Calculated properties

At the transition-state theory on optB88-vdW//r²SCAN+rVV10 level, tetrakis(dimethylamido)hafnium adsorbed on a full inhibitor layer of butanoic acid (bound by nPrCOOH + NH2* → C4H7O2* + NH3; 4.3 per nm²), less one molecule per cell, on amorphous Si₃N₄ film surface with NH₂ and NH site densities of 4.3 and 4.3 nm⁻², respectively (lateral cell area 1.16 nm², under 10 Pa of gas) (remark: not checked against measurements; one patch of a glass that a learned potential made; the slab has a lower form; with estimated vibrations) shows a log10 of the equilibrium site occupancy (fraction of sites) by the intact molecule at 250 °C, neglecting reactions of -6.7.
At the transition-state theory on ωB97M-V//r²SCAN+rVV10 level, H2 adsorbed on a full inhibitor layer of isopropanol (bound by iPrOH + OH* → C3H7O* + H2O; 3.6 per nm²) on non-crystalline Al₂O₃ with 7.2 surface OH groups per square nanometer (lateral cell area 1.11 nm², under 10 Pa of gas) (remark: r2SCAN+rVV10 missed its lab check on layers' densities and losses; one patch of a glass that a learned potential made; the slab has a lower form) shows a log10 of the equilibrium site occupancy (fraction of sites) by the intact molecule at 250 °C, neglecting reactions of -8.2.
At the transition-state theory on optB88-vdW//r²SCAN+rVV10 level, GeCl4 adsorbed on methylated a-SiO₂ (SiOCH model) with 2.8 Si-CH₃ and 1.4 OH per nm² (lateral cell area 1.45 nm², under 10 Pa of gas) (remark: not checked against measurements; one patch of a glass that a learned potential made; the slab may have a lower form) shows a log10 of the equilibrium site occupancy (fraction of sites) by the intact molecule at 250 °C, neglecting reactions of -6.7.
According to transition-state theory on optB88-vdW//r²SCAN+rVV10, dicarbonyl(cyclopentadienyl)cobalt adsorbed on a full inhibitor layer of butanethiol (bound by BuSH → C4H9S* + ½ H2; 5.7 per nm²) on clean Ru(0001) (lateral cell area 1.57 nm², under 10 Pa of gas) (remark: not checked against measurements; with estimated vibrations) has a log10 of the equilibrium site occupancy (fraction of sites) by the intact molecule at 250 °C, neglecting reactions of -9.0.
At the transition-state theory on optB88-vdW//r²SCAN+rVV10 level, tetrakis(dimethylamido)molybdenum adsorbed on a full inhibitor layer of (dimethylamino)trimethylsilane (bound by SiMe3(NMe2) → SiC5H14N* + ½ H2; 2.0 per nm²) on clean W(110) (lateral cell area 1.48 nm², under 10 Pa of gas) (remark: not checked against measurements; with estimated vibrations) shows a log10 of the equilibrium site occupancy (fraction of sites) by the intact molecule at 250 °C, neglecting reactions of -7.8.
According to transition-state theory on rev-vdW-DF2//r²SCAN+rVV10, bis(tert-butylimido)bis(dimethylamido)molybdenum adsorbed on a full inhibitor layer of (dimethylamino)trimethylsilane (bound by SiMe3(NMe2) → SiC5H14N* + ½ H2; 2.0 per nm²), less one molecule per cell, on clean Mo(110) (lateral cell area 1.54 nm², under 10 Pa of gas) (remark: not checked against measurements; with estimated vibrations) has a log10 of the equilibrium site occupancy (fraction of sites) by the intact molecule at 250 °C, neglecting reactions of 0.0.
According to transition-state theory on optB88-vdW//r²SCAN+rVV10, bis(ethylcyclopentadienyl)ruthenium adsorbed on a full inhibitor layer of benzotriazole (bound by benzotriazole → C6H4N3* + ½ H2; 5.0 per nm²) on pristine (100) surface of TiN (lateral cell area 1.78 nm², under 10 Pa of gas) (remark: not checked against measurements; with estimated vibrations) has a log10 of the equilibrium site occupancy (fraction of sites) by the intact molecule at 250 °C, neglecting reactions of -6.6.
At the transition-state theory on HSE06-D3(BJ)//r²SCAN+rVV10 level, HfCl4 adsorbed on a full inhibitor layer of butylphosphonic acid (bound by BuPO3H2 + OH* → PC4H10O3* + H2O; 5.6 per nm²) on Cu₂O(100) with bridging OH at an areal density of 5.6/nm², standing in for copper's native oxide (lateral cell area 1.43 nm², under 10 Pa of gas) (remark: not checked against measurements; with estimated vibrations) shows a log10 of the equilibrium site occupancy (fraction of sites) by the intact molecule at 250 °C, neglecting reactions of -9.9.
At the transition-state theory on rev-vdW-DF2//r²SCAN+rVV10 level, butanal adsorbed on non-crystalline TiO₂ with 4.1 surface OH groups per square nanometer (lateral cell area 1.46 nm², under 10 Pa of gas) (remark: not checked against measurements; one patch of a glass that a learned potential made) shows a log10 of the equilibrium site occupancy (fraction of sites) by the intact molecule at 250 °C, neglecting reactions of -4.5.
At the transition-state theory on rev-vdW-DF2//r²SCAN+rVV10 level, tetrakis(tert-butoxo)hafnium adsorbed on a full inhibitor layer of butylphosphonic acid (bound by BuPO3H2 + OH* → PC4H10O3* + H2O; 3.3 per nm²), less one molecule per cell, on non-crystalline HfO₂ with 6.7 surface OH groups per square nanometer (lateral cell area 1.19 nm², under 10 Pa of gas) (remark: not checked against measurements; crowded by its periodic images; one patch of a glass that a learned potential made; with estimated vibrations) shows a log10 of the equilibrium site occupancy (fraction of sites) by the intact molecule at 250 °C, neglecting reactions of -7.6.
At the transition-state theory on r²SCAN+rVV10 level, MoO2Cl2 adsorbed on a full inhibitor layer of ethanol (bound by EtOH + OH* → C2H5O* + H2O; 4.5 per nm²), less one molecule per cell, on monoclinic ZrO₂(1̄11), hydroxylated (4.5 bridging OH per nm²) (lateral cell area 1.33 nm², under 10 Pa of gas) (remark: not checked against measurements; with estimated vibrations) shows a log10 of the equilibrium site occupancy (fraction of sites) by the intact molecule at 400 °C, neglecting reactions of 0.0.
According to transition-state theory on r²SCAN+rVV10, tetrakis(dimethylamido)hafnium adsorbed on a full inhibitor layer of trimethoxy(propyl)silane (bound by Si(nPr)(OMe)3 + H* → SiC5H13O2* + CH4O; 1.6 per nm²) on amorphous Ta2O5 with 4.7 OH per nm² (1.27 nm² cell, gas at 10 Pa) (remark: not checked against measurements; one patch of a glass that a learned potential made; the slab has a lower form; with estimated vibrations) has a log10 of the equilibrium site occupancy (fraction of sites) by the intact molecule at 250 °C, neglecting reactions of -7.4.
According to transition-state theory on rev-vdW-DF2//r²SCAN+rVV10, AsH3 adsorbed on Si(100) (2×1) reconstructed surface with every dimer atom capped by one H (lateral cell area 1.18 nm², under 10 Pa of gas) (remark: not checked against measurements) has a log10 of the equilibrium site occupancy (fraction of sites) by the intact molecule at 250 °C, neglecting reactions of -9.2.
At the transition-state theory on r²SCAN+rVV10 level, tetrakis(dimethylamido)hafnium adsorbed on a full inhibitor layer of 2,2,6,6-tetramethyl-3,5-heptanedione (enol) (bound by Hthd → C11H19O2* + ½ H2; 1.3 per nm²) on clean Cu(111) (lateral cell area 1.48 nm², under 10 Pa of gas) (remark: not checked against measurements; the inhibitors move aside, over an unknown barrier; with estimated vibrations) shows a log10 of the equilibrium site occupancy (fraction of sites) by the intact molecule at 250 °C, neglecting reactions of -6.3.